Computed values

At the DFT-r2SCAN level, BrCs2Nb3Sn5 [R-3m] shows a density of 5.16 g cm⁻³, an atomisation energy per atom of 3.92 eV per atom and an electronic DOS g(E_F) of 0.412 per eV per atom.
According to DFT-r2SCAN, LaO2Tl [R-3m] has a density of 8.08 g cm⁻³, an energy relative to competing phases of 112 meV/atom and an atomisation energy per atom of 5.36 eV per atom.
According to DFT-r2SCAN, Rh2FeIn [P4/mmm] has a density of 10.46 g cm⁻³, an energy relative to competing phases of 8 meV/atom, an atomisation energy per atom of 4.85 eV per atom and an electronic DOS g(E_F) of 0.28 per eV per atom.
According to r2SCAN+rVV10, Cl4InOTa [C2] has a density of 4.58 g cm⁻³ and an atomisation energy per atom of 4.52 eV per atom.
At the DFT-r2SCAN level, NbO5P [P4/n] shows a density of 4.00 g cm⁻³, an energy relative to competing phases of -37 meV/atom and an atomisation energy per atom of 6.12 eV per atom.
At the DFT-PBE level, B2CLaPd2 [I4/mmm] shows a density of 7.86 g cm⁻³, an energy relative to competing phases of 52 meV/atom, an atomisation energy per atom of 5.86 eV per atom and an electronic DOS g(E_F) of 0.36 per eV per atom.
According to DFT-PBEsol, CdPb3 [Pm-3m] has a density of 10.81 g cm⁻³ and an electronic DOS g(E_F) of 0.45 per eV per atom.
According to DFT-r2SCAN, KNa(IO3)2 [Pc] has a density of 4.02 g cm⁻³, an energy relative to competing phases of 26 meV/atom and an atomisation energy per atom of 3.10 eV per atom.
At the DFT-PBEsol level, HfNbSi [Pnma] shows a density of 9.60 g cm⁻³ and an electronic DOS g(E_F) of 0.57 per eV per atom.
According to DFT-PBE, NbPdSi [Pnma] has a density of 8.23 g cm⁻³, an energy relative to competing phases of -22 meV/atom, an atomisation energy per atom of 5.78 eV per atom and an electronic DOS g(E_F) of 0.59 per eV per atom.
At the r2SCAN+rVV10 level, columbite-type MgV2O6 [Pbcn] shows a density of 4.11 g cm⁻³, an energy relative to competing phases of -13 meV/atom and an atomisation energy per atom of 5.90 eV per atom.
At the r2SCAN+rVV10 level, TlBi2Te2 [R-3m] shows a density of 8.47 g cm⁻³, an energy relative to competing phases of 42 meV/atom and an atomisation energy per atom of 2.73 eV per atom.
According to DFT-r2SCAN, CsLa3O5 [R3m] has a density of 5.70 g cm⁻³ and an atomisation energy per atom of 5.88 eV per atom.
According to DFT-PBE, HfNZr [R3m] has a density of 9.79 g cm⁻³, an energy relative to competing phases of 67 meV/atom, an atomisation energy per atom of 7.11 eV per atom and an electronic DOS g(E_F) of 0.77 per eV per atom.
At the r2SCAN+rVV10 level, CsGe3Pt4 [P4/mmm] shows a density of 10.96 g cm⁻³, an energy relative to competing phases of 17 meV/atom, an atomisation energy per atom of 5.12 eV per atom and an electronic DOS g(E_F) of 0.46 per eV per atom.
At the r2SCAN+rVV10 level, Ba2Cu3KP3 [P-6m2] shows a density of 4.84 g cm⁻³, an energy relative to competing phases of 30 meV/atom, an atomisation energy per atom of 3.87 eV per atom and an electronic DOS g(E_F) of 0.21 per eV per atom.
According to DFT-r2SCAN, AlAuO2 [R-3m] has a density of 9.55 g cm⁻³, an energy relative to competing phases of 14 meV/atom and an atomisation energy per atom of 5.26 eV per atom.
According to r2SCAN+rVV10, TlInCl2 [Pmmn] has a density of 5.87 g cm⁻³ and an atomisation energy per atom of 2.99 eV per atom.
According to DFT-r2SCAN, F3SnTl [R3m] has a density of 6.08 g cm⁻³, an energy relative to competing phases of 62 meV/atom and an atomisation energy per atom of 3.77 eV per atom.
At the DFT-PBEsol level, NaLi2BiO4 [Cmmm] shows a density of 5.74 g cm⁻³.
According to r2SCAN+rVV10, AgFeSe2 [Pna21] has a density of 5.64 g cm⁻³ and an atomisation energy per atom of 3.65 eV per atom.
According to r2SCAN+rVV10, AlMgRh [P4/nmm] has a density of 5.49 g cm⁻³, an atomisation energy per atom of 4.47 eV per atom and an electronic DOS g(E_F) of 0.404 per eV per atom.
At the DFT-r2SCAN level, AuLa3 [P4/mmm] shows a density of 8.01 g cm⁻³, an energy relative to competing phases of 68 meV/atom, an atomisation energy per atom of 4.21 eV per atom and an electronic DOS g(E_F) of 1.23 per eV per atom.
At the DFT-r2SCAN level, BaCaNb4O8 [P21/m] shows a density of 5.98 g cm⁻³, an energy relative to competing phases of 23 meV/atom and an atomisation energy per atom of 6.64 eV per atom.
At the DFT-r2SCAN level, CsCuNd2Se4 [Cmcm] shows a density of 5.68 g cm⁻³ and an energy relative to competing phases of -19 meV/atom.
According to r2SCAN+rVV10, ordered Rb0.5Na0.5F [P4/nmm] has a density of 3.48 g cm⁻³, an energy relative to competing phases of 49 meV/atom and an atomisation energy per atom of 3.83 eV per atom.
At the r2SCAN+rVV10 level, FO2V [Cc] shows a density of 3.63 g cm⁻³ and an atomisation energy per atom of 5.55 eV per atom.
According to DFT-r2SCAN, CdTb2Tl3 [P3m1] has a density of 11.05 g cm⁻³, an energy relative to competing phases of 59 meV/atom and an electronic DOS g(E_F) of 0.46 per eV per atom.
At the DFT-r2SCAN level, Ac4MgAlSi6 [P63/mmc] shows a density of 6.29 g cm⁻³, an energy relative to competing phases of 23 meV/atom, an atomisation energy per atom of 4.54 eV per atom and an electronic DOS g(E_F) of 0.36 per eV per atom.
As measured, F4MgSr (Cmcm) has a density of 3.9 g/cm³ (X-ray density, X-ray powder diffraction). At the DFT-r2SCAN level, F4MgSr [Cmcm] shows a density of 3.85 g cm⁻³, an energy relative to competing phases of 54 meV/atom and an atomisation energy per atom of 5.15 eV per atom.
According to r2SCAN+rVV10, Cs2HgO12P4 [I-4] has a density of 4.34 g cm⁻³, an energy relative to competing phases of 45 meV/atom and an atomisation energy per atom of 4.85 eV per atom.
At the DFT-r2SCAN level, CuLaOSe [P4/nmm] shows a density of 6.81 g cm⁻³, an energy relative to competing phases of -41 meV/atom and an atomisation energy per atom of 5.52 eV per atom.